Simulation summary

2H-CuYO2 by r2SCAN -> ΔEf -2.59 eV/atom
Ge2TeSe [R3m] by r2SCAN -> ΔEf -0.14 eV/atom
Sc2Si3S [Cmcm, no. 63] by r2SCAN -> ΔEf -0.88 eV/atom
IrIn15O24 [C2, no. 5] by HSE06 -> ΔEf -1.55 eV/atom
Y2Mn2B7C [Pmc21] by r2SCAN -> ΔEf -0.56 eV/atom
Ti33N40 [P-1] by r2SCAN -> ΔEf -1.77 eV/atom
VS [Cmcm] by r2SCAN -> ΔEf -1.26 eV/atom; vs measured: VS (B8, P63/mmc): formation enthalpy -188 kJ/mol (298 K)
BeNi [Pm-3m, no. 221] by r2SCAN -> ΔEf -0.46 eV/atom
Be2CaAs2 [Pnma, no. 62] by r2SCAN+rVV10 -> ΔEf -0.73 eV/atom
Zn2Be8Se7S3 [P1] by r2SCAN+rVV10 -> ΔEf -0.98 eV/atom
Zr3CoAl5 [P-3m1] by r2SCAN -> ΔEf -0.58 eV/atom
Ta2Sc4B6N3 [P-3m1, no. 164] by r2SCAN -> ΔEf -1.34 eV/atom
Nb2TiN4 [P6_3/mmc, no. 194] by r2SCAN -> ΔEf -1.23 eV/atom
Zr7Tl2C6 [R-3m] by r2SCAN -> ΔEf -0.84 eV/atom
Hf3Si4Se2 [I4/mmm, no. 139] by r2SCAN+rVV10 -> ΔEf -0.89 eV/atom
Au2BeO4 [Fddd, no. 70] by r2SCAN+rVV10 -> ΔEf -0.81 eV/atom
Pd7AgO12 [P2/m, no. 10] by r2SCAN+U -> ΔEf -0.55 eV/atom
Rh2AuS4 [P-3m1, no. 164] by r2SCAN+rVV10 -> ΔEf -0.43 eV/atom
CdZrScB3 [P-3m1, no. 164] by r2SCAN -> ΔEf -0.79 eV/atom
Ir5Si3 [Pbam, no. 55] by r2SCAN -> ΔEf -0.53 eV/atom
TiZr3C2N2 [R-3m, no. 166] by r2SCAN -> ΔEf -1.47 eV/atom
AlGe2Se [P63/mmc] by r2SCAN+rVV10 -> ΔEf -0.43 eV/atom
Zr3Li2N4 [P-3m1, no. 164] by r2SCAN -> ΔEf -1.55 eV/atom
Cd2PdBa [Cmcm, no. 63] by r2SCAN -> ΔEf -0.51 eV/atom
Ta2Ir2Sr3NaO12 [R-3, no. 148] by r2SCAN -> ΔEf -2.52 eV/atom
Mo3Nb4Cs4O14 [P-6, no. 174] by r2SCAN -> ΔEf -2.39 eV/atom
Bi2HgLa [P4/mmm, no. 123] by r2SCAN+rVV10 -> ΔEf -0.65 eV/atom
TmLuO4 [P2_1/m, no. 11] by r2SCAN -> ΔEf -3.25 eV/atom
Au2Ir2Ti3C2 [P-3m1, no. 164] by r2SCAN -> ΔEf -0.56 eV/atom
NbTa2B6 [P6/mmm, no. 191] by r2SCAN -> ΔEf -0.71 eV/atom
Be17W2 [R-3m, no. 166] by r2SCAN+rVV10 -> ΔEf -0.10 eV/atom
InCu22Ca6 [Fm-3m, no. 225] by r2SCAN -> ΔEf -0.11 eV/atom